Simulation summary

crystal; symmetry; case; theory; remark; result
rhombohedral Al2B4N5P; No. 146; 2D slab, 1-layer slab; r2SCAN+D3(BJ); doubtful; ionization potential 5.6 eV
Y3Cu; P4/mmm; Au substituting for Cu, 25% Au; mBEEF; -; mean density of states in a window of roughly ±0.4 eV centred on E_F 1.280 states/eV per atom
SrRh2Bi2; P21/m; -; r2SCAN meta-GGA; -; mean atomic volume 24 Å³ per atom
tetragonal NiHfGe2; No. 129; (100) surface plane, 7.6 Å thick; HSE06 hybrid DFT; -; mean density of states in a window of roughly ±0.2 eV centred on E_F 0.424 states/eV per atom
Pt2BiTe3; P-3m1; In substituting for Bi, 1 in 6; r2SCAN meta-GGA; -; mean density of states in a window of roughly ±0.4 eV centred on E_F 0.389 states/eV per atom
monoclinic Sn4PbSe5; No. 12; neutral vacant Se site (next to 1 Pb and 5 Sn), 30-atom supercell, elemental reference states; r2SCAN meta-GGA; -; formation enthalpy 2.2 eV
PtGeS; Pca21; -; rMS-RPBEl; -; calculated energy band gap 0.9 eV
Y3Pd2Zn; P4/mmm; Co substituting for Pd, 1 in 8; r2SCAN meta-GGA; -; substitution energy E_sub 2.0 eV
Rh2Co2Hg2AlGa; P-4m2; -; MACE-MPA-0 (machine-learned potential); -; alloy formation enthalpy from the F-43m parent compounds RhCoHgAl and RhCoHgGa 0.998 meV atom⁻¹
trigonal La3GeS2; No. 164; -; r2SCAN meta-GGA; -; formation energy per atom -2.0 eV per atom
SnGe6; P-1; -; DFT (PBEsol); -; "unit cell dimension a 4.100 Å; unit-cell parameter b 9.166 Å; cell length c 10.06 Å"
hexagonal Bi3Se3O; No. 176; -; SevenNet-0 (machine-learned potential); without LO-TO splitting; ω_max(Γ) 303 cm⁻¹